r2SCAN meta-GGA gives tetragonal ordered ZrIn0.5Al0.5 (P4/mmm) (biaxially strained by +1% in the (100) plane) a minimum optical phonon frequency ω_min at the Γ point (imaginary modes negative) of 98.06 cm⁻¹.